DFT results

Ge(100) (2×1) dimer surface, one OH and one H per dimer, OH on the same-side atom of successive dimers, reaction O-H* + SiH3(NiPr2) → O-SiH3* + HNiPr2 (first ligand exchange), 1.28 nm² cell
functional: r²SCAN+rVV10
remark: this method missed its lab check on barriers; a higher saddle may lie on the way
ΔE‡ (from the adsorbed state): 0.50 eV
ΔE‡ measured from the infinitely separated reactants: -0.26 eV

P(OMe)3 adsorbed on hydroxylated α-Al2O3(0001), with 15.3 bridging OH per nm², coverage 0.73 per nm², intact
functional: r²SCAN+rVV10
distortion energy of the surface on adsorption: 0.06 eV
molecular deformation energy on adsorption: 0.06 eV
ΔE_int of the deformed adsorbate and slab: -0.94 eV
nonlocal vdW term of the adsorption energy: -0.39 eV

molybdenum disilicide (MoSi₂), (310) face, C11b structure, unreconstructed, vicinal to (110)
functional: LDA on rescaled PBEsol geometries
remark: not checked against measurements
E_vac − EF: 4.78 eV

SiO₂ on (001) silicon (model 2), Si atom (bonded to 1 O at 1.68 Å and 3 Si at 2.34 to 2.40 Å; 2.0 Å from the defect's centre; 2.7 Å into the Si from the interface) at a regular Si-Si bond with added Cl (charge +1; 1.5 Å into the Si from the interface) in a stack
functional: HSE06
remark: one small model of the interface; the named bond stays whole, and another breaks
IAO atomic charge of silicon in the electronic ground state: 0.55 e

amorphous InGaZnO_x (In/Ga/Zn molar ratio 1/1/4), O atom (bonded to 1 In and 2 Zn; to 1 In and 3 Zn without the defect; 2.40 Å from the defect) at an O vacancy (charge 0; the missing O was bonded to 1 In, 1 Ga and 1 Zn; nearest metals Ga at 1.4 Å, Zn at 1.5 Å, In at 2.8 Å, Ga at 3.3 Å and Zn at 3.5 Å)
functional: r²SCAN
remark: not checked against measurements; a learned potential made the glass; with the core hole its sign may differ
initial-state O 1s core-level shift (CLS) from the mean O binding energy in the defect-free film: -0.62 eV
initial-state O 1s core-level binding energy shift relative to the same atom in the defect-free structure: -0.41 eV

unsupported (001) nanosheet comprising 6 cationic layers of orthorhombic Pca21-Hf₀.₅Zr₀.₅O₂, polar axis c, Hf and Zr in alternate planes, 1×2 cell, with 2 × (OH⁻ added on the positive face and H⁺ added on the negative face), doped with 1 La for Hf and 1 interstitial H per 53 Å² cell, dopants in the middle layers
functional: PBEsol on r²SCAN+rVV10 geometries
remark: not checked against measurements; includes a lasting rearrangement of the host; sensitive to the arrangement of H; its sign can depend on which middle layer the dopants took
ΔE_vac(doped) − ΔE_vac(undoped) with ΔE_vac taken as positive minus negative polar face: -0.97 eV

reaction MoF₆(g) + SiHCl₃(g) → Mo(SiCl₃)F₅(g) + HF(g)
functional: r²SCAN-D4//ωB97X-D3(BJ)
remark: not checked against measurements
enthalpy change from reactants to products at 298 K: 116.8 kJ mol⁻¹

hydroxylated (101) surface of α-cristobalite SiO₂, 4.9 OH nm⁻², all single silanols, reaction O-H* + Ta(NMe2)5 → O-Ta(NMe2)4* + HNMe2 (first ligand exchange), 1.63 nm² cell
functional: r²SCAN+rVV10
formed Ta-O bond length in the final state (FS): 2.03 Å

a Si vacancy near the interface of SiO2 on 4H-SiC(11-20), 3.8 Å into the 4H-SiC from interface 2, at a site bonded to 4 C
functional: HSE06
remark: one site in one model; this method missed its lab check
isotropic C1̄3 hyperfine coupling of the atom with the largest spin density, charge state -2: 69.6 MHz

amorphous indium zinc oxide with an atomic In:Zn ratio of 2:1, O atom (bonded to 2 In and 2 Zn; 2.62 Å from the defect) at interstitial H (charge -1; as H on metal; nearest metals In at 1.9 Å, In at 1.9 Å, In at 3.0 Å, In at 3.1 Å and In at 3.4 Å)
functional: LAK on r²SCAN geometries
remark: such values missed their lab check; a learned potential made the glass; the structure isn't a minimum in HSE06; usually not the lowest form at this charge
¹⁷O NMR quadrupolar coupling parameter C_Q: -2.57 MHz

amorphous InGaZnO_x (In/Ga/Zn molar ratio 1/3/2), Ga atom (bonded to 5 O; 3.48 Å from the defect) at interstitial H (charge -1; as a hydroxyl; nearest metals Zn at 2.4 Å, In at 2.7 Å, In at 2.8 Å, Ga at 2.8 Å and Ga at 3.0 Å)
functional: HSE06 on r²SCAN geometries
remark: such values missed their lab check; a learned potential made the glass; it may ionize in a larger cell; metals trap two of the electrons, and in HSE06 such forms are almost never as stable as charge +1; the sign means little, as η is near 1
⁷¹Ga quadrupole coupling C_Q (eQV_zz/h): -16.0 MHz

clean W(110) single-crystal surface, ordered monolayer of the alkyne C12H5F17 (R-C≡CH → RCC* + ½ H2, R = 1H,1H,2H,2H-perfluorodecyl)
functional: r²SCAN+rVV10 on rev-vdW-DF2 geometries
remark: this kind of calculation missed its lab check
energetically most favorable coverage on a per-molecule basis (out of 2.36, 2.83 and 3.54): 3.54 molecules/nm²

t-hafnium oxide, In incorporated on the Hf sublattice, with the pure elements as reservoirs
functional: HSE06
remark: a hybrid suits this metal reservoir poorly; not checked against measurements
formation energy ΔEf with the Fermi level at the center of the bandgap: 6.12 eV
stable charge state q at midgap EF: -1 e
defect formation energy of the -1 charge state for EF at the valence band edge: 9.27 eV
defect formation energy of the -3 charge state for EF at the valence band edge: 20.12 eV

amorphous InGaZnO4 with 6.9 OH per nm², C atom (bonded to 3 H and N; one of 6 alike) of intact adsorbed SiH(NMe2)3, coverage 0.86 per nm²
functional: PBEsol ΔSCF on r²SCAN+rVV10 geometries
remark: its lab check passed, but had no case like this; one small patch, and a learned potential made the glass; the surface is metastable, as it has a lower form; at best metastable, as a reacted form is lower
BE(C 1s) relative to E_vac of the surface prior to adsorption (single-line experimental calibration): 290.25 eV

Ir/Cu(111) (single adatom, 3% biaxial tensile strain)
functional: transition-state theory on PBEsol with r²SCAN+rVV10's prefactor
remark: not checked against measurements; functionals disagree on its spin
surface-diffusion hop rate per path, lowest-barrier direction, 25 °C: 5.3e+10 s⁻¹

calcium fluoride (CaF₂) (space group Fm3̄m), fluorite-type structure, in shear on (111) along [11-2], other stresses relaxed
functional: r²SCAN
remark: not checked against measurements; in r2SCAN an instability sets in before the peak
engineering shear strain γm corresponding to the stress maximum: 24.5 %

loss of one H atom from adsorbed CH₃CH₂C(O)CHCHCCHCH to the Mo(110) surface, leaving CH₃CH₂C(O)CCHCCHCH* and H*
functional: RPBE//rev-vdW-DF2
remark: not checked against measurements
surface reaction energy ΔE, each adsorbate in its own cell: -0.52 eV

the reaction Ru(tmm)(CO)3* → Ru(tmm)(CO)2* + CO* on Ru(10-15), tmm: trimethylenemethane
functional: optB88-vdW//rev-vdW-DF2
remark: this method puts whole depositions too far uphill
surface reaction energy ΔE, each adsorbate in its own cell: -0.92 eV

OH/H-terminated GaAs(110) (one OH on each top-layer Ga, one H on each top-layer As), surface As atom (bonded to H and 3 Ga; 1.6 Å below the surface's top heavy atom; one of 6 alike)
functional: HSE06 ΔSCF on r²SCAN+rVV10 geometries
remark: its lab check passed, but had no case like this; the surface is metastable, as it has a lower form; its calibration, in a metal, may not carry over
As 3d5/2 core-electron binding energy (CEBE) relative to vacuum after calibration to a single measured line: 46.42 eV

Si(111), with one H on each top Si atom, etch step (*Si)SiF3 + H2O(g) → *SiH + SiF3(OH)(g) (H2O breaking the last Si-Si back bond), 1.15 nm² cell
functional: transition-state theory on rev-vdW-DF2//r²SCAN+rVV10
remark: r2SCAN+rVV10 missed its lab check on barriers
log10 of the rate of passing over the activation barrier in s⁻¹ per available site, gas reactant at 1 Torr, 25 °C: -18.4
log10 of the rate of passing over the activation barrier in s⁻¹ per available site, gas reactant at 1 Torr, 250 °C: -9.5
log10 of the rate of passing over the activation barrier in s⁻¹ per available site, gas reactant at 1 Torr, 600 °C: -4.6
log10 k (k in s⁻¹) at 25 °C, starting from the adsorbed state: -11.5

amorphous gallium zinc oxide with an atomic Ga:Zn ratio of 1:2, H atom (neighbours Ga at 1.69 Å (which has 3 O), Zn at 1.75 Å (3 O); nearest O at 2.65 and 2.75 Å) at an O vacancy holding one H (charge 0; as H on metal; the missing O was bonded to 1 Ga and 2 Zn; nearest metals Ga at 1.8 Å, Zn at 1.9 Å, Zn at 2.1 Å, Zn at 3.0 Å and Ga at 3.4 Å)
functional: HSE06 on r²SCAN geometries
remark: a learned potential made the glass; this form is never the stable one in HSE06
s-like net spin within the atom's PAW radius: 0.000 electrons

a regular Al-O bond near the interface of Al2O3 on GaN(0001), 1.6 Å into the amorphous Al2O3 from interface 1, the Ga face, (0001), of GaN against Al2O3, total charge 0, reaction: among the atoms of Al-O + HF, a step that breaks O-Al, Al-O and O-Al and forms Ga-O, O-Al, O-Al, O-Al, Al-O and Al-F
functional: r²SCAN+rVV10 + transition-state theory with a kT/h prefactor
remark: one path at one site in one model; a more direct path may be much lower; not checked against measurements
log10 of the forward rate per second (at 125 °C): 0.9
log10 of the forward rate per second (at 400 °C): 6.0
log10 of the reverse rate per second (at 125 °C): -1.9
log10 of the reverse rate per second (at 400 °C): 4.4

unsupported (101) nanosheet comprising 12 cationic layers of orthorhombic Pca21-ZrO₂, polar axis c, with 1 × (OH⁻ added on the positive face and H⁺ added on the negative face) per 37 Å² cell
functional: r²SCAN+rVV10
remark: not checked against measurements
d_7,8 (cation layers numbered from the P+ surface): 1.824 Å
d_8,9 (cation layers numbered from the P+ surface): 1.842 Å
d_9,10 (cation layers numbered from the P+ surface): 1.803 Å
d_10,11 (cation layers numbered from the P+ surface): 1.924 Å
d_11,12 (cation layers numbered from the P+ surface): 1.638 Å

saddle point for the gas-phase CrO₂Cl₂ + H₂ → Cr(OH)₂Cl₂ addition, singlet path
functional: ωB97X-D3(BJ)
interatomic distance of the H–H bond undergoing cleavage: 0.96 Å
Mayer bond order for the hydrogen–hydrogen bond being cleaved: 0.54
length of the forming H–O bond: 1.39 Å
Mayer bond order of the incipient H···O bond: 0.32